Calculated properties

We ran RPBE on MnFeCo3Pd3 [P4mm, tetragonal] (+1.6% biaxial strain in (001), no Poisson relaxation) and found that its magnetization M is 1.62 μB/atom.